Relaxed structures from a DFT study of these cases:
- Au on Si's site with added H near the interface of SiO2 on Si(001)
- Au on Si's site near the interface of SiO2 on Si(001)

They can include metastable forms and reference structures, such as a clean host or a free molecule. Learned potentials proposed many of the starting structures, and made any amorphous part.

A periodic cell (AuH6O86Si165, charge -1), relaxed in r2SCAN:
258
Lattice="12.1738 0 0 0 12.1738 0 -0.3008 0.1299 29.8115" pbc="T T T"
O 5.985 6.073 0.09
Si 9.376 11.244 0.112
O 3.823 1.39 0.191
Si 2.474 8.945 0.401
Si 2.275 0.922 0.532
O 10.44 10.089 0.475
Si 4.496 5.553 0.63
Si 11.742 7.674 0.629
Si 7.131 10.564 0.625
Si 5.299 1.924 0.688
Si 11.926 3.913 0.722
Si 7.471 6.621 0.668
Si 9.578 3.289 0.885
O 9.895 0.311 0.994
Si 2.337 10.982 1.67
Si 3.533 7.34 1.82
Si 6.128 0.083 1.911
Si 1.139 2.439 1.936
Si 7.217 8.59 1.93
Si 10.926 9.429 1.921
Si 8.432 4.971 2.028
Si 12.122 5.869 1.978
Si 4.838 3.738 2.061
Si 9.682 1.398 2.206
Si 4.187 11.565 3.132
Si 5.339 8.013 3.238
Si 0.533 10.417 3.157
Si 2.938 3.146 3.308
Si 1.783 6.644 3.258
Si 9.056 9.096 3.324
Si 7.823 0.694 3.417
Si 11.606 1.784 3.431
Si 6.661 4.287 3.402
Si 10.268 5.561 3.38
Si 1.144 8.555 4.541
Si 3.566 1.224 4.551
Si 6.013 6.183 4.636
Si 4.761 9.814 4.617
Si 10.908 3.68 4.675
Si 2.389 4.921 4.718
Si 8.457 10.969 4.657
Si -0.029 12.115 4.711
Si 7.226 2.483 4.777
Si 9.674 7.352 4.756
Si 1.801 0.614 6.005
Si 5.352 1.839 6.012
Si 0.545 4.311 6.039
Si 4.225 5.534 6.037
Si 11.542 7.983 6.019
Si 2.947 9.165 5.972
Si 6.601 10.388 5.992
Si 10.279 11.563 6.033
Si 9.099 3.07 6.051
Si 7.821 6.745 6.051
Si 9.692 1.233 7.385
Si 1.168 2.456 7.357
Si 4.803 3.678 7.376
Si 8.473 4.9 7.378
Si -0.048 6.143 7.383
Si 3.587 7.361 7.375
Si 7.211 8.585 7.381
Si 10.901 9.775 7.416
Si 2.376 10.979 7.379
Si 6 12.204 7.381
Si 7.844 0.656 8.728
Si 11.517 1.862 8.728
Si 2.979 3.077 8.733
Si 6.658 4.263 8.719
Si 10.293 5.531 8.732
Si 1.775 6.733 8.745
Si 9.038 9.179 8.74
Si 5.412 7.954 8.755
Si 0.553 10.419 8.764
Si 4.185 11.582 8.757
Si -0.045 0.085 10.134
Si 3.578 1.255 10.111
Si 7.263 2.471 10.119
Si 10.932 3.698 10.086
Si 2.39 4.892 10.1
Si 6.059 6.088 10.065
Si 9.626 7.338 10.075
Si 1.136 8.562 10.085
Si 4.794 9.768 10.126
Si 8.459 11.026 10.099
Si 4.265 5.451 11.416
Si 11.44 7.965 11.389
Si 1.767 0.697 11.531
Si 5.418 1.855 11.46
Si 9.107 3.118 11.46
Si 0.568 4.323 11.471
Si 7.846 6.695 11.482
Si 2.958 9.105 11.463
Si 6.629 10.422 11.454
Si 10.283 11.661 11.47
Si 0.007 6.214 12.72
Si 6.026 0.065 12.848
Si 4.831 3.657 12.85
Si 3.651 7.234 12.75
Si 7.234 8.578 12.756
Si 10.868 9.793 12.757
Si 2.348 10.956 12.785
Si 9.722 1.335 12.854
Si 1.206 2.559 12.947
Si 8.504 4.889 12.897
Si 10.431 5.573 14.142
Si 5.405 8.006 14.101
Si 9.021 9.233 14.102
Si 0.52 10.313 14.122
Si 4.149 11.592 14.14
Si 7.865 0.774 14.19
Si 6.629 4.248 14.242
Au 1.814 6.814 14.176
Si 11.529 1.922 14.291
Si 3.065 3.172 14.353
Si 6.124 6.233 15.405
Si 9.811 7.456 15.397
Si 4.773 9.785 15.524
Si 8.397 11.076 15.46
Si -0.095 12.119 15.474
Si 3.574 1.173 15.622
Si 2.867 5.24 15.643
Si 1.058 8.566 15.63
Si 10.9 3.779 15.654
Si 7.145 2.43 15.76
O 1.563 5.112 16.624
Si 8.036 6.662 16.601
Si 1.804 0.114 16.833
Si 2.845 9.382 16.838
Si 6.433 10.95 16.762
Si 10.292 11.373 16.81
Si 8.874 3.614 16.879
Si 11.308 8.476 16.895
Si 5.516 1.079 16.995
O 8.331 5.143 17.147
Si 4.645 5.649 17.09
Si 0.286 4.472 17.355
O 10.672 9.891 17.432
O 2.469 10.889 17.373
H 5.189 4.459 17.816
O 7.808 7.7 17.842
H 10.038 0.123 17.948
O 1.254 0.749 18.234
O 11.502 7.588 18.249
O 3.156 8.435 18.164
O 6.881 10.223 18.184
O 0.872 3.307 18.337
O 9.234 3.151 18.418
Si 4.258 7.354 18.678
Si 11.629 6.088 18.83
Si 7.069 8.741 18.815
Si 1.531 2.066 19.107
O 5.592 8.169 19.137
Si 4.571 1.38 19.203
O 3.148 2.214 19.259
O 10.143 5.587 19.261
Si 9.585 4.128 19.669
O 4.313 12.055 19.82
O 0.406 6.175 20.142
O 3.728 6.708 20.107
O 5.575 2.173 20.211
O 7.958 8.853 20.159
O 0.769 1.892 20.532
O 10.756 3.395 20.487
O 8.277 4.418 20.537
H 2.15 10.94 20.56
O 6.033 5.69 20.84
H 2.388 7.843 20.961
Si 3.458 11.374 21.04
O 7.949 1.511 21.117
O 10.536 0.877 21.181
Si 11.509 2.181 21.213
O 8.647 11.185 21.159
Si 4.658 6.333 21.397
Si 6.481 2.029 21.54
Si 8.155 9.692 21.521
Si 7.184 4.862 21.604
Si 0.533 6.85 21.598
Si 9.05 0.471 21.683
O 1.72 7.943 21.65
O 4.254 10.114 21.673
O 11.338 7.594 22.023
O 3.278 0.314 22.212
O 6.592 3.49 22.239
O 4.992 7.667 22.233
O 3.936 5.212 22.313
O 6.752 9.698 22.31
O 9.272 9.072 22.489
O 5.8 1.014 22.616
O 0.776 5.626 22.634
Si 5.237 9.225 22.579
O 11.749 2.648 22.745
O 7.737 5.811 22.795
Si 4.282 1.096 23.2
O 3.855 2.65 23.181
O 9.954 4.572 23.196
Si 10.429 8.217 23.187
O 8.971 0.559 23.301
Si 3.843 4.203 23.577
Si 10.978 3.517 23.867
Si 8.946 5.651 23.858
O 9.727 7.044 24.07
Si 1.063 5.29 24.176
O 11.33 9.11 24.206
O 4.99 9.423 24.181
O 2.433 4.468 24.313
O 11.266 0.243 24.461
Si 9.821 0.95 24.606
O 4.222 0.417 24.677
O 5.022 4.502 24.657
O 10.074 2.536 24.776
O -0.118 4.333 24.755
O 1.14 6.661 25.013
O 1.672 11.988 24.954
O 4.799 7.043 25.132
O 8.41 5.117 25.276
Si 5.432 8.498 25.438
O 7.059 8.475 25.594
Si 0.197 12.155 25.599
Si 4.938 5.603 25.842
Si 11.183 9.359 25.809
Si 3.061 12.26 25.754
O 9.054 0.456 25.915
O 9.586 9.411 26.048
O -0.259 10.74 26.282
Si 1.116 7.362 26.466
O 2.261 8.506 26.494
O 0.298 1.311 26.563
O 11.862 8.124 26.63
Si 8.079 9.25 26.596
O 2.895 1.385 26.717
Si 7.75 5.058 26.741
O 6.276 5.716 26.732
O 3.281 10.994 26.728
O 3.672 5.237 26.759
O 7.459 10.736 26.8
O 4.818 8.977 26.864
O 7.467 3.529 27.167
Si 3.32 9.466 27.247
Si 8.271 12.08 27.19
Si 1.547 1.919 27.45
O 1.746 3.539 27.611
O 1.379 6.193 27.577
O 7.262 1.014 27.778
Si 2.474 4.996 27.805
O 8.722 5.856 27.769
O 8.193 8.461 27.999
Si 7.289 2.506 28.4
O 9.327 11.705 28.353
Si 8.745 7.146 28.788
O 3.029 9.366 28.837
O 1.27 1.199 28.876
H -0.153 4.289 29.124
O 5.894 2.621 29.23
H 6.054 10.475 29.186
O 8.567 2.796 29.339
O 3.162 5.155 29.267
O 10.277 7.414 29.316
O 0.678 8.455 29.803

A periodic cell (AuH6O86Si165, net moment 1 μB), relaxed in r2SCAN:
258
Lattice="12.1738 0 0 0 12.1738 0 -0.3008 0.1299 29.8115" pbc="T T T"
O 0.969 8.334 0.002
O 5.975 6.079 0.102
Si 9.362 11.257 0.11
O 3.812 1.398 0.208
Si 2.465 8.957 0.404
Si 2.261 0.932 0.535
O 10.419 10.094 0.476
Si 4.487 5.559 0.639
Si 11.73 7.684 0.632
Si 7.117 10.574 0.626
Si 5.29 1.931 0.694
Si 11.91 3.919 0.727
Si 7.464 6.624 0.671
Si 9.562 3.292 0.889
O 9.883 0.311 1.012
Si 2.322 10.992 1.676
Si 3.521 7.348 1.824
Si 6.114 0.089 1.918
Si 1.118 2.444 1.943
Si 7.206 8.598 1.931
Si 10.909 9.439 1.921
Si 8.416 4.973 2.034
Si 12.104 5.876 1.983
Si 4.825 3.744 2.07
Si 9.663 1.403 2.215
Si 4.172 11.572 3.139
Si 5.328 8.019 3.24
Si 0.514 10.427 3.16
Si 2.92 3.153 3.31
Si 1.766 6.65 3.259
Si 9.04 9.105 3.331
Si 7.804 0.699 3.428
Si 11.584 1.794 3.443
Si 6.646 4.293 3.41
Si 10.248 5.565 3.386
Si 1.124 8.56 4.541
Si 3.545 1.233 4.555
Si 5.994 6.187 4.641
Si 4.747 9.818 4.621
Si 10.878 3.687 4.691
Si 2.365 4.927 4.721
Si 8.439 10.976 4.668
Si 12.123 12.121 4.717
Si 7.206 2.49 4.787
Si 9.651 7.354 4.759
Si 1.778 0.623 6.008
Si 5.33 1.846 6.016
Si 0.52 4.317 6.045
Si 4.203 5.538 6.037
Si 11.521 7.985 6.018
Si 2.929 9.169 5.97
Si 6.584 10.386 6.004
Si 10.258 11.575 6.045
Si 9.067 3.078 6.076
Si 7.8 6.746 6.059
Si 5.981 0.036 7.379
Si 9.67 1.244 7.408
Si 1.141 2.464 7.363
Si 4.776 3.685 7.38
Si 8.434 4.909 7.408
Si 12.098 6.147 7.388
Si 3.565 7.364 7.374
Si 7.188 8.576 7.396
Si 10.873 9.775 7.412
Si 2.357 10.985 7.371
Si 7.816 0.652 8.738
Si 2.954 3.079 8.735
Si 1.751 6.737 8.742
Si 9.019 9.171 8.75
Si 0.526 10.427 8.744
Si 4.165 11.588 8.747
Si 11.5 1.88 8.753
Si 6.607 4.272 8.751
Si 10.27 5.535 8.75
Si 5.382 7.945 8.77
Si -0.073 0.076 10.127
Si 3.559 1.255 10.102
Si 7.237 2.472 10.125
Si 10.914 3.722 10.124
Si 2.373 4.901 10.099
Si 5.999 6.092 10.123
Si 9.597 7.331 10.1
Si 1.111 8.576 10.06
Si 4.773 9.774 10.114
Si 8.42 11.007 10.103
Si 11.43 7.993 11.391
Si 2.923 9.133 11.436
Si 1.745 0.685 11.506
Si 5.395 1.848 11.456
Si 9.078 3.124 11.474
Si 0.588 4.334 11.507
Si 4.183 5.455 11.502
Si 7.813 6.685 11.516
Si 6.592 10.392 11.47
Si 10.243 11.656 11.452
Si -0.001 6.263 12.741
Si 9.686 1.319 12.832
Si 3.502 7.298 12.781
Si 7.137 8.533 12.799
Si 10.792 9.795 12.754
Si 2.309 10.954 12.778
Si 5.99 12.22 12.835
Si 1.214 2.524 12.93
Si 4.824 3.628 12.88
Si 8.498 4.889 12.929
Si 8.958 9.197 14.117
Si 0.462 10.314 14.097
Si 4.139 11.509 14.131
Si 7.83 0.75 14.163
Si 11.509 1.92 14.224
Si 10.445 5.579 14.2
Si 5.306 7.92 14.19
Si 6.621 4.223 14.291
Au 1.787 6.541 14.336
Si 3.089 2.989 14.36
Si 9.724 7.432 15.448
Si 8.357 11.062 15.434
Si -0.111 12.155 15.435
Si 5.981 6.131 15.516
Si 0.975 8.516 15.532
Si 3.602 1.038 15.639
Si 10.987 3.752 15.636
Si 4.758 9.746 15.557
Si 7.18 2.388 15.765
Si 2.677 4.823 15.779
Si 7.952 6.595 16.657
Si 10.255 11.453 16.739
Si 2.802 9.278 16.798
Si 6.433 10.911 16.784
Si 1.776 12.225 16.827
Si 8.94 3.57 16.885
Si 11.227 8.503 16.931
Si 5.548 1.036 17.009
Si 0.751 4.301 16.983
O 8.329 5.075 17.133
Si 4.462 5.458 17.172
O 10.694 9.987 17.333
O 2.271 10.738 17.318
O 0.431 5.754 17.649
H 9.989 0.199 17.877
H 5.131 4.362 17.939
O 7.824 7.609 17.929
O 3.058 8.321 18.116
O 1.292 0.716 18.234
O 6.905 10.157 18.178
O 0.972 3.304 18.266
O 9.284 3.114 18.422
O 11.361 7.842 18.415
Si 4.169 7.266 18.682
Si 7.026 8.678 18.834
Si 11.736 6.344 18.868
O 10.387 5.485 19.035
O 5.521 8.115 19.002
Si 1.58 2.054 19.08
Si 4.608 1.341 19.209
O 3.195 2.183 19.246
Si 9.699 4.146 19.613
O 4.329 12.013 19.806
O 5.618 2.133 20.203
O 0.45 6.348 20.198
O 3.719 6.725 20.172
O 7.838 8.813 20.221
O 8.408 4.608 20.444
O 0.802 1.922 20.495
O 10.789 3.406 20.514
H 2.139 10.995 20.593
O 6.078 5.721 20.805
O 8.001 1.475 21.077
H 2.43 7.961 21.148
O 8.714 11.147 21.128
Si 3.468 11.383 21.056
O 10.589 0.866 21.156
Si 11.548 2.18 21.209
Si 4.717 6.355 21.416
Si 6.552 2.03 21.518
Si 7.278 4.918 21.53
Si 8.127 9.699 21.543
Si 9.104 0.442 21.655
Si 0.557 6.939 21.692
O 4.217 10.093 21.684
O 1.743 8.026 21.82
O 6.726 3.517 22.133
O 11.335 7.648 22.073
O 3.353 0.349 22.206
O 5.085 7.697 22.225
O 4.017 5.239 22.347
O 6.731 9.826 22.337
O 9.208 9.037 22.524
O 5.867 1.069 22.641
Si 5.244 9.261 22.601
O 11.782 2.638 22.744
O 0.78 5.658 22.657
O 7.79 5.839 22.763
Si 4.341 1.13 23.212
O 3.904 2.68 23.181
O 9.981 4.574 23.21
Si 10.401 8.238 23.234
O 9.012 0.534 23.271
Si 3.882 4.225 23.601
Si 11.002 3.506 23.866
Si 8.962 5.652 23.863
O 9.743 7.04 24.115
Si 1.078 5.295 24.194
O 11.293 9.153 24.236
O 4.98 9.435 24.199
O 2.461 4.494 24.309
O 11.284 0.233 24.466
Si 9.835 0.934 24.594
O 4.247 0.444 24.683
O 5.048 4.503 24.698
O 10.086 2.521 24.758
O -0.089 4.312 24.757
O 1.136 6.661 25.04
O 1.691 11.996 24.961
O 4.806 7.05 25.133
O 8.386 5.113 25.265
Si 5.433 8.506 25.452
O 7.061 8.492 25.602
Si 0.215 12.162 25.606
Si 11.179 9.384 25.845
Si 3.083 12.276 25.757
O 9.047 0.446 25.894
Si 4.946 5.621 25.867
O 9.585 9.434 26.101
O -0.245 10.757 26.31
Si 1.115 7.377 26.485
O 2.259 8.522 26.503
O 0.31 1.327 26.559
O 11.862 8.139 26.647
Si 8.068 9.265 26.618
O 2.907 1.397 26.725
Si 7.749 5.075 26.742
O 3.306 11.006 26.728
O 3.674 5.263 26.777
O 6.282 5.749 26.758
O 7.445 10.749 26.819
O 4.817 8.973 26.881
O 7.457 3.551 27.178
Si 8.266 12.095 27.183
Si 3.322 9.48 27.254
Si 1.555 1.933 27.45
O 1.749 3.554 27.613
O 1.379 6.212 27.601
O 7.257 1.034 27.761
Si 2.473 5.011 27.816
O 8.734 5.872 27.759
O 8.165 8.47 28.02
Si 7.279 2.518 28.399
O 9.318 11.734 28.357
Si 8.738 7.152 28.788
O 3.02 9.386 28.844
O 1.267 1.216 28.878
H -0.163 4.292 29.131
O 5.886 2.623 29.237
H 6.03 10.486 29.194
O 8.555 2.798 29.345
O 3.155 5.156 29.282
O 10.267 7.426 29.321

A periodic cell (AuH6O86Si165, net moment 1 μB), relaxed in r2SCAN:
258
Lattice="12.1738 0 0 0 12.1738 0 -0.3008 0.1299 29.8115" pbc="T T T"
O 0.985 8.326 -0.001
O 5.992 6.073 0.099
Si 9.383 11.245 0.112
O 3.832 1.387 0.205
Si 2.481 8.946 0.404
Si 2.282 0.921 0.537
O 10.444 10.088 0.48
Si 4.502 5.553 0.631
Si 11.748 7.674 0.63
Si 7.138 10.564 0.628
Si 5.309 1.922 0.694
Si 11.932 3.911 0.728
Si 7.478 6.622 0.67
Si 9.583 3.287 0.888
O 9.9 0.307 1.004
Si 2.345 10.981 1.677
Si 3.54 7.339 1.823
Si 6.136 0.08 1.919
Si 1.143 2.436 1.942
Si 7.224 8.591 1.934
Si 10.931 9.429 1.925
Si 8.437 4.969 2.031
Si 12.127 5.869 1.981
Si 4.844 3.738 2.065
Si 9.686 1.396 2.211
Si 4.195 11.562 3.14
Si 5.346 8.011 3.241
Si 0.539 10.417 3.162
Si 2.943 3.143 3.311
Si 1.788 6.642 3.26
Si 9.062 9.097 3.33
Si 7.828 0.692 3.427
Si 11.61 1.783 3.438
Si 6.666 4.286 3.406
Si 10.272 5.56 3.383
Si 1.149 8.553 4.543
Si 3.57 1.222 4.557
Si 6.018 6.182 4.64
Si 4.77 9.809 4.626
Si 10.91 3.681 4.679
Si 2.392 4.92 4.721
Si 8.465 10.969 4.667
Si -0.023 12.113 4.717
Si 7.229 2.482 4.785
Si 9.678 7.35 4.759
Si 1.805 0.611 6.013
Si 5.353 1.835 6.018
Si 0.548 4.309 6.042
Si 4.228 5.533 6.038
Si 11.547 7.979 6.021
Si 2.951 9.161 5.975
Si 6.611 10.381 6.003
Si 10.287 11.563 6.043
Si 9.102 3.073 6.059
Si 7.826 6.744 6.057
Si 9.698 1.238 7.391
Si 1.171 2.457 7.361
Si 4.805 3.679 7.378
Si 8.476 4.902 7.388
Si -0.044 6.141 7.386
Si 3.59 7.358 7.378
Si 7.222 8.577 7.397
Si 10.906 9.768 7.42
Si 2.377 10.972 7.384
Si 6 12.198 7.386
Si 7.846 0.653 8.723
Si 11.524 1.866 8.738
Si 2.983 3.079 8.736
Si 6.657 4.262 8.725
Si 10.302 5.531 8.743
Si 1.778 6.73 8.749
Si 5.413 7.949 8.761
Si 9.054 9.17 8.758
Si 0.555 10.409 8.769
Si 4.183 11.574 8.763
Si -0.049 0.076 10.13
Si 3.582 1.255 10.106
Si 7.267 2.467 10.114
Si 10.934 3.704 10.101
Si 2.396 4.896 10.108
Si 6.061 6.088 10.073
Si 9.645 7.326 10.104
Si 1.143 8.553 10.095
Si 4.797 9.759 10.136
Si 8.457 11.024 10.095
Si 5.427 1.842 11.45
Si 4.269 5.441 11.432
Si 11.469 7.967 11.433
Si 1.766 0.689 11.511
Si 9.104 3.114 11.464
Si 0.589 4.31 11.492
Si 7.848 6.69 11.494
Si 2.952 9.107 11.481
Si 6.632 10.42 11.455
Si 10.272 11.665 11.464
Si 6.029 0.06 12.847
Si 4.84 3.635 12.842
Si -0.05 6.163 12.771
Si 3.703 7.247 12.771
Si 7.242 8.581 12.756
Si 10.85 9.806 12.761
Si 2.35 10.97 12.782
Si 9.711 1.33 12.856
Si 1.19 2.522 12.941
Si 8.486 4.876 12.9
Si 5.438 8.017 14.132
Si 9.016 9.233 14.117
Si 0.495 10.392 14.098
Si 4.154 11.585 14.136
Si 7.86 0.767 14.194
Si 10.382 5.546 14.19
Au 1.826 6.865 14.165
Si 11.506 1.929 14.296
Si 3.069 3.087 14.311
Si 6.62 4.232 14.254
Si 6.115 6.218 15.414
Si 9.774 7.444 15.412
Si 2.828 5.134 15.532
Si 4.774 9.792 15.533
Si 8.389 11.074 15.47
Si -0.123 12.15 15.493
Si 3.579 1.139 15.637
Si 1.006 8.633 15.556
Si 10.865 3.754 15.684
Si 7.13 2.413 15.766
O 1.476 5.147 16.447
Si 8.011 6.646 16.635
Si 1.786 0.112 16.837
Si 2.829 9.368 16.809
Si 6.43 10.951 16.777
Si 10.276 11.368 16.827
Si 8.841 3.591 16.902
Si 11.292 8.466 16.879
Si 5.515 1.071 17.01
Si 4.562 5.655 17.029
O 8.295 5.12 17.159
Si 0.292 4.476 17.325
O 10.673 9.881 17.424
O 2.402 10.855 17.352
H 5.017 4.4 17.702
O 7.807 7.688 17.87
H 10.024 0.103 17.976
O 3.099 8.404 18.125
O 1.27 0.761 18.239
O 11.555 7.582 18.218
O 6.879 10.216 18.19
O 0.987 3.339 18.262
O 9.203 3.136 18.437
Si 4.21 7.34 18.662
Si 11.653 6.085 18.819
Si 7.044 8.733 18.824
Si 1.563 2.089 19.095
O 5.551 8.16 19.067
Si 4.587 1.37 19.22
O 10.154 5.581 19.192
O 3.176 2.216 19.265
Si 9.583 4.141 19.661
O 4.315 12.044 19.817
O 0.399 6.17 20.145
O 3.716 6.703 20.099
O 5.603 2.162 20.207
O 7.904 8.847 20.181
O 0.774 1.946 20.502
O 10.768 3.42 20.463
O 8.293 4.468 20.536
H 2.143 10.961 20.568
O 6.031 5.701 20.828
H 2.375 7.861 20.959
Si 3.455 11.381 21.05
O 7.971 1.521 21.122
O 8.656 11.187 21.14
O 10.549 0.891 21.157
Si 11.512 2.203 21.198
Si 4.656 6.341 21.394
Si 6.501 2.033 21.546
Si 8.141 9.706 21.53
Si 7.186 4.883 21.602
Si 0.523 6.86 21.601
O 1.696 7.968 21.634
Si 9.069 0.47 21.674
O 4.24 10.114 21.678
O 11.319 7.592 22.016
O 3.293 0.331 22.211
O 6.604 3.502 22.225
O 4.997 7.683 22.211
O 3.939 5.223 22.314
O 6.742 9.736 22.324
O 9.26 9.076 22.486
O 5.815 1.024 22.621
O 0.785 5.642 22.635
Si 5.232 9.238 22.588
O 11.747 2.667 22.729
O 7.727 5.827 22.8
Si 4.296 1.107 23.206
O 3.87 2.66 23.173
O 9.945 4.58 23.191
Si 10.419 8.222 23.187
O 8.997 0.542 23.291
Si 3.846 4.21 23.578
Si 10.973 3.527 23.86
Si 8.938 5.659 23.861
O 9.719 7.051 24.073
Si 1.066 5.295 24.177
O 11.328 9.113 24.199
O 4.983 9.422 24.188
O 2.432 4.466 24.307
O 11.287 0.253 24.458
Si 9.835 0.946 24.602
O 4.232 0.427 24.681
O -0.123 4.342 24.746
O 5.025 4.507 24.658
O 10.073 2.536 24.761
O 1.151 6.662 25.018
O 1.686 11.99 24.958
O 4.803 7.045 25.132
O 8.407 5.118 25.278
Si 5.435 8.499 25.445
O 7.062 8.479 25.595
Si 0.21 12.156 25.6
Si 4.94 5.606 25.846
Si 11.187 9.36 25.805
Si 3.074 12.265 25.76
O 9.068 0.453 25.91
O 9.59 9.412 26.047
O -0.253 10.74 26.277
Si 1.121 7.366 26.47
O 2.264 8.512 26.502
O 0.308 1.31 26.569
O 11.865 8.125 26.626
Si 8.084 9.253 26.596
O 2.906 1.389 26.724
Si 7.751 5.061 26.745
O 6.277 5.719 26.737
O 3.296 10.998 26.733
O 3.674 5.239 26.759
O 7.467 10.739 26.804
O 4.823 8.974 26.872
O 7.47 3.533 27.174
Si 8.283 12.082 27.188
Si 3.326 9.47 27.252
Si 1.555 1.921 27.455
O 1.75 3.541 27.618
O 1.383 6.198 27.583
O 7.275 1.016 27.775
Si 2.478 4.999 27.808
O 8.726 5.858 27.772
O 8.198 8.464 28.002
Si 7.297 2.506 28.402
O 9.336 11.71 28.356
Si 8.751 7.148 28.787
O 3.036 9.372 28.844
O 1.28 1.201 28.883
H -0.144 4.285 29.131
O 5.905 2.615 29.239
H 6.053 10.475 29.194
O 8.575 2.795 29.344
O 3.168 5.157 29.27
O 10.282 7.415 29.321
